Calculated properties

Within HSE06, an indium-for-silicon substitution (InSi) in 4H-SiC (4H polytype, charge 0, spin 1/2, on the hexagonal site of Si, about C1 symmetry, nucleus: C with 4 Si at 1.88 to 1.89 Å, 6.39 Å from the atom with the most spin) is found to have a ¹³C hyperfine tensor eigenvalue with the smallest absolute value of -0.98 MHz, a ¹³C hyperfine tensor eigenvalue with the second-largest absolute value of -1.07 MHz, a largest-magnitude principal component of the carbon-13 HFC tensor of 26.0 MHz and a core-polarization correction to the ¹³C Fermi-contact hyperfine coupling of -10.3 MHz.
Within HSE06, the oxygen–aluminum complex (OC–AlC) in cubic C (Fd-3m, #227) (charge 0, spin 1/2, about Cs symmetry, nucleus: C with 4 C at 1.50 to 1.55 Å, 1.5 Å from the atom with the most spin) is found to have a ¹³C hyperfine tensor eigenvalue with the smallest absolute value of -23.0 MHz, a ¹³C hyperfine tensor eigenvalue with the second-largest absolute value of -24.5 MHz, a largest-magnitude principal component of the carbon-13 HFC tensor of -26.2 MHz and a core-polarization correction to the ¹³C Fermi-contact hyperfine coupling of 3.23 MHz.